First-principles data

At the rev-vdW-DF2 level, HfSn2O6 (space group P-31m) (+2.4% uniaxial strain along [0001]) shows a lowest q = 0 optical phonon frequency ν_opt (minus sign if imaginary) of 98.39 cm⁻¹. At the PET-MAD-S 1.6+D3(BJ) (machine-learned potential) level, tetragonal Ag2CdGeS4 (space group No. 121) shows a lowest q = 0 optical phonon frequency ν_opt (minus sign if imaginary) of 30.41 cm⁻¹. According to PBEsol, Cd2SeTe (space group R3m) has a lowest q = 0 optical phonon frequency ν_opt (minus sign if imaginary) of 23.82 cm⁻¹. According to LDA, trigonal TiPtS2Se2 (space group No. 164) has a lowest q = 0 optical phonon frequency ν_opt (minus sign if imaginary) of 47.14 cm⁻¹. At the PET-OMat-S (machine-learned potential) level, c-Zr3N4 (biaxially strained by -1% in the (001) plane) shows a lowest q = 0 optical phonon frequency ν_opt (minus sign if imaginary) of 123.3 cm⁻¹. At the PBEsol level, rhombohedral CsErS2 (space group No. 166) (biaxially strained by -1.2% in the (0001) plane) shows a lowest q = 0 optical phonon frequency ν_opt (minus sign if imaginary) of 57.04 cm⁻¹. According to PBEsol, Cs3TeO4F (space group P-43m) (-1.5% biaxial strain in the (111) plane) has a lowest q = 0 optical phonon frequency ν_opt (minus sign if imaginary) of 24.26 cm⁻¹, an average high-frequency dielectric constant of 2.668, a long-wavelength refractive index n_∞ averaged over polarisation directions of 1.633 and a double refraction (n_e − n_o) of -0.002. According to PBEsol, trigonal SnSiC (space group No. 164) ([1-100] axis strained uniaxially by +3%) has a lowest q = 0 optical phonon frequency ν_opt (minus sign if imaginary) of 71.89 cm⁻¹.